Computed values

HSE06 hybrid DFT run on low quartz (silicon(IV) oxide), O_{i}–As_{Si} pair, charge 0, spin 1/2, about C1 symmetry, nucleus: O with 1 As at 1.72 Å, part of the defect and with the most spin finished: net p spin on the atom (in its PAW sphere) = 0.688 electrons
HSE06 hybrid DFT run on monoclinic HfO2 [P21/c], Fe on Hf's site, charge +1, spin 5/2, about C1 symmetry, nucleus: O with 3 Hf at 2.04 to 2.17 Å, 4.01 Å from the atom with the most spin finished: net p spin on the atom (in its PAW sphere) = 0.040 electrons